Sr2Ag4ZnAl3 in P-4m2, #115 was studied in r²SCAN, where its electrons per atom (filled shells, Ag 4d) equals 9.8, its band centre from the Fermi level (filled shells, Ag 4d) equals -5.42 eV, its electrons per atom (filled shells, Zn 3d) equals 10, its band centre from the Fermi level (filled shells, Zn 3d) equals -7.52 eV, its electrons per atom (filled shells, Al 3p) equals 2.8 and its band centre from the Fermi level (filled shells, Al 3p) equals -2.23 eV. Ba3Mn2MoO9 in P-3m1 was studied in r²SCAN+U, where its electrons per atom (filled shells, Ba 5p) equals 5.9, its band centre from the Fermi level (filled shells, Ba 5p) equals -11.34 eV, its electrons per atom (filled shells, Mn 3d) equals 5.0, its band centre from the Fermi level (filled shells, Mn 3d) equals -3.77 eV, its electrons per atom (filled shells, Mo 4d) equals 3.4 and its band centre from the Fermi level (filled shells, Mo 4d) equals -5.41 eV. Na2Au3Si2 in C2/m was studied in r²SCAN, where its electrons per atom (filled shells, Au 5d) equals 9.7, its band centre from the Fermi level (filled shells, Au 5d) equals -4.91 eV, its electrons per atom (filled shells, Si 3p) equals 3.3 and its band centre from the Fermi level (filled shells, Si 3p) equals -3.46 eV. EuAl2Cl8 in P2/c, #13 was studied in r²SCAN+rVV10, where its electrons per atom (filled shells, Eu 5d) equals 0.8, its band centre from the valence band top (filled shells, Eu 5d) equals -5.67 eV, its electrons per atom (filled shells, Eu 4f) equals 7.0, its band centre from the valence band top (filled shells, Eu 4f) equals -0.03 eV, its electrons per atom (filled shells, Al 3p) equals 0.8 and its band centre from the valence band top (filled shells, Al 3p) equals -6.39 eV.